MnIn2TiO6 [R3] was studied in r2SCAN+U, where its electron mass (in the ab plane) equals 0.34 m_e and its electron mass (along c) equals 0.50 m_e.
Within r2SCAN, Na3CuTi2S6 [C2/m] is found to have a theoretical least direct gap of 0.49 eV.
Within r2SCAN, SrNb2O6 [P63/mcm] is found to have a nearest neighbours (Nb–O) of 1.99 Å and a nearest neighbours (Sr–O) of 2.56 Å.
Within r2SCAN+SOC, VFeNiAl [F-43m] is found to have a spin magnetisation of 0.49 T.
Within r2SCAN, YHfCu4 [P4/mmm] is found to have a states at Fermi level with spin-orbit coupling of 0.36 per eV per atom and a cohesive energy with spin-orbit coupling of 4.41 eV/atom.
Within r2SCAN, Li2InRhO4 [P2/m] is found to have an electrons per atom (filled shells, O 2p) of 5.0 and a band centre from the valence band top (filled shells, O 2p) of -3.82 eV.
Within r2SCAN+rVV10, C7H13BCl3NTi [P21] is found to have a mean Bader basin volume (N) of 11.2 Å³, a mean Bader basin volume (H) of 7.0 Å³, a mean Bader basin volume (Ti) of 9.0 Å³, a mean Bader basin volume (B) of 2.8 Å³, a mean Bader basin volume (C) of 10.5 Å³ and a mean Bader basin volume (Cl) of 32.8 Å³.
Li2TiVO4 [P2/m] was studied in r2SCAN, where its Neel temperature equals 262 K, its mean field temperature equals 526 K, its Curie Weiss temperature equals -403 K, its magnon bandwidth equals 113 meV and its fastest magnon speed equals 49 km/s.